Simulation summary

BaMg2N2 (P-3m1, No. 164) was studied in DFT-HSE06, where its theoretical energy band gap equals 1.9 eV. PtPb2 (I4/mcm) was studied in DFT-PBE, where its theoretical energy band gap equals 0.0 eV. Within DFT-r2SCAN, NiTe (R3m, No. 160) is found to have a theoretical energy band gap of 0.0 eV. Within DFT-HSE06, RhSBr5 (P-1) is found to have a theoretical energy band gap of 2.5 eV.